Calculated properties

Formula	Symmetry	System	experiment	Functional	Remark	Ionisation energy [eV]
CuPt-ordered InGaSb2	R3m	(11-20) surface, 9.1 Å film	-	PBE	-	4.57
Ca3BN3(1 1 0) surface	P4/mmm, tetragonal	12.6 Å thick film	-	revPBE	-	2.22
ordered PtSe1.5Te0.5	P3m1, trigonal	two-dimensional structure, thickness 1 layer	-	LDA	doubtful	4.92
BiSb3Se4Te2	Pm	sheet, 2 layers	-	LDA	doubtful	5.31
R8 elemental silicon(11-20) surface	-	7.1 Å slab, dangling bonds saturated with H	-	PBE	-	4.87
wurtzite AlN	P63mc	(10-10) surface, 13.5 Å film	AlN (P63mc): ionisation energy = 9.5 eV (air-exposed epitaxial film, unchanged after sputter and anneal, synchrotron ARUPS)	HSE06+D3(BJ)-ATM	-	6.37
Ga2TeSe	R3m	sheet, 1 layer	-	r²SCAN	doubtful	5.33
tin(IV) oxide (SnO2)	P3_121, trigonal	(0001)-oriented surface, 10.4 Å thick film	SnO2 (P42/mnm): ionisation energy = 7.9 eV	PBEsol	-	7.38
ordered Cd0.5Zn0.5Te(11-20) surface	P3m1, trigonal	4.4 Å thick film	-	HSE06@PBE	-	6.11
Mg2CdZnO4(1 1 0) surface	P4mm, tetragonal	6.6 Å thick film	-	PBEsol	-	4.85
ordered SnS1.25Se0.75	-	two-dimensional structure	-	rSCAN	doubtful	6.46
In2Si2O7	C2/m	(110) surface, 15.7 Å film	-	PBE	-	7.23